Computed values

According to HSE06, La4 Pt3 Te1 (space group Cmcm, no. 63) has a calculated band gap E<sub>g</sub> of 0.00 eV.
According to r2SCAN+rVV10, the (111) facet of Cd8 Hg3 Ru1 Te12 (space group P1, no. 1) has an E<sub>surf</sub> of 0.36 J/m^2.
According to r2SCAN+U, Ca2 Cr1 O6 Ta1 (space group P2<sub>1</sub>/c, no. 14) has a mass density of 5.92 g cm⁻³ and an energy relative to competing phases of -28 meV/atom.
At the r2SCAN+rVV10 level, Al1 Ba2 Se4 (space group P2<sub>1</sub>/c, no. 14) shows a total magnetic moment per atom of 0.00 μ_B/atom.
According to the study of a defect (r2SCAN+rVV10, against HSE06's band edges), Ca on In's site in In7AlAs8 (space group F-43m) has a defect formation energy for a midgap Fermi level, minimized over the allowed atomic chemical potentials of 1.72 eV and a mid-gap defect formation energy minimised over sites and allowed chemical potentials of 1.72 eV.
At the r²SCAN level, chalcopyrite MgGeP<sub>2</sub> shows a calculated direct gap E<sub>g</sub>^dir of 1.73 eV and a calculated SOC-corrected band gap of 1.73 eV. Experimentally, MgGeP2 (sphalerite, F-43m) has a band gap of 2.0 eV.
At the r²SCAN level, MnB4 (space group P21/c) (no spin) shows a ΔE<sub>f</sub> of -0.23 eV/atom.
At the r²SCAN level, the (10-15) facet of Al4 Ce3 Si6 (space group P-3m1, no. 164) shows an E<sub>vac</sub> − E<sub>F</sub> of 4.02 eV.